DFT results

rVV10 gives Fe1 Mn3 Ni4 [#123] a minimum optical phonon frequency ω_min at the Γ point (imaginary modes negative) of 90.54 cm⁻¹.